First-principles data

m-HfO2, point defect N_O, at the O site with 4 Hf neighbors (average distance 2.20 Å), spin moment 1 μB in the 0 charge state and 0 μB in the -1 charge state, with the 0 charge state in a metastable structure by HISS (remark: one charge is never the lowest (negative U)) -> mass-weighted displacement ΔQ between the charge states (0/-1) 3.25 amu^½ Å, largest displacement of an atom between the charge states (0/-1) 0.18 Å